r2SCAN on r2SCAN+rVV10 geometries gives a surface Ir atom (bonded to 9 Ir, and to C and Mo of the adsorbate; 0.2 Å above the adsorbate-free surface's top heavy atom) beside reacted Mo(CO)6 (split into C4MoO4 (on Ir) and 2 × CO (on Ir)) on bare Ir(111) (coverage 0.98 per nm²) (remark: other products may be lower) a ground-state Bader charge of Ir of -0.06 e and a QTAIM charge of Ir in the presence of the core hole, including the hole's charge of -0.20 e.